Simulation summary

Te2Se in P6_3mc, #186 was studied in rev-vdW-DF2, where its magnetization M equals 0.00 μB per atom.
Ba6Bi3O2 in I4/mmm, #139 was studied in r²SCAN+rVV10, where its magnetization M equals 0.00 μB per atom.
TlCu2Se3 in Cc was studied in HSE06, where its magnetization M equals 0.00 μB per atom.
Within r²SCAN, Ag2CdSiTeS3 in Cm, #8 is found to have a magnetization M of 0.00 μB per atom.
Within r²SCAN, Sr6Y2Al4O15 in C2, #5 is found to have a magnetization M of 0.00 μB per atom.
Sr3ScRhO6 in R-3c, #167 was studied in r²SCAN+rVV10, where its magnetization M equals 0.00 μB per atom.
NaAuO2 in Cmcm was studied in r²SCAN+rVV10, where its magnetization M equals 0.00 μB per atom.
Within r²SCAN+rVV10, (NO2)TaF6 in Cmmm, #65 is found to have a magnetization M of 0.00 μB per atom.
Sr2Ta5O9 in P4/mmm was studied in r²SCAN, where its magnetization M equals 0.00 μB per atom.
Within r²SCAN+rVV10, CsAg3Se2 in C2/m, #12 is found to have a magnetization M of 0.00 μB per atom.
chalcopyrite magnesium silicon arsenide was studied in r²SCAN+rVV10, where its magnetization M equals 0.00 μB per atom.
Within r²SCAN, Mg2In6Sn in P-1, #2 is found to have a magnetization M of 0.00 μB per atom.
Within r²SCAN, La2ZnO4 in Pnma is found to have a magnetization M of 0.00 μB per atom.
Ca2RhO3 in Immm, #71 was studied in r²SCAN (remark: the magnetic order is undecided), where its magnetization M equals 0.17 μB per atom.
Within r²SCAN, Ca4Au5Ge3 in P-6m2 is found to have a magnetization M of 0.00 μB per atom.
fluorite-type nickel disilicide was studied in PBEsol, where its magnetization M equals 0.00 μB per atom.
Within r²SCAN+rVV10, sodium gallate (NaGaO2) in Pna2_1, #33 is found to have a magnetization M of 0.00 μB per atom.
Pb4SnTe5 in R-3m, #166 was studied in r²SCAN+rVV10, where its magnetization M equals 0.00 μB per atom.
Within HSE06, ZnInAsTe in Pmm2, #25 is found to have a magnetization M of 0.00 μB per atom.
Ag2BeGeTe4 in I-4, #82 was studied in HSE06+D3, where its magnetization M equals 0.00 μB per atom.
Pb4BiFeTi4O15 in Cmm2, #35 was studied in r²SCAN+U, where its magnetization M equals 0.00 μB per atom.
Within r²SCAN+rVV10, NaLi6Cu6 in Immm, #71 is found to have a magnetization M of 0.00 μB per atom.
Within r²SCAN, SrCuScS3 in Cmcm is found to have a magnetization M of 0.00 μB per atom.
Within r²SCAN, Ni5SnAs2 in Immm, #71 is found to have a magnetization M of 0.00 μB per atom.